Simulation summary

A 2D form of HfSeTe [Cm, #8] (2 layers) was studied in r2SCAN+D3(BJ) (remark: doubtful: the gap is so narrow that the bands may be crossed or inverted), where its theoretical smallest direct gap equals 0.190 eV.